formula	symmetry	functional	electron effective mass m* [mₑ]
trigonal Lu2H2ClI3	P3m1, #156	MGGAC	0.91